Computed values

Crystal, System, Method, Remark, Result
gas-phase reaction Al(CH3O)(CH3)2 → Al(CH3)2 + CH3O, -, optB88-vdW//PBE0-D3(BJ), not checked against measurements, "heat of reaction, ΔH, at 298 K 461.9 kJ mol⁻¹"
the gas-phase reaction SiH3(NSi2H6) → SiH(NSi2H6) + H2, NSi2H6: disilylamido, r²SCAN-D4//PBE0-D3(BJ), -, ΔrH(298 K) 187.0 kJ mol⁻¹
gas-phase reaction TaCl5 + CH3OH → Ta(CH3O)Cl4 + HCl, -, r²SCAN-D4//ωB97X-D3(BJ), the same calculation in ωB97M-V missed its lab check on transition metals' reaction enthalpies, reaction enthalpy ΔH_r (298 K) -35.9 kJ mol⁻¹
the gas-phase reaction Al(CH3CH(CH2)CH3)2(CH3O) → Al(CH3CH(CH2)CH3)(CH3CHCH2)(CH3O) + CH3, -, CCSD(T)//PBE0-D3(BJ), not checked against measurements, "heat of reaction, ΔH, at 298 K 331.7 kJ mol⁻¹"